{"compound": "AgMg2GaS4", "space_group": "I-42m", "method": "hybrid DFT (HSE06)", "theoretical lowest direct bandgap [eV]": 3.33, "volumetric mass density [g/cm3]": 3.31, "decomposition energy (negative if stable) [meV atom⁻¹]": 5}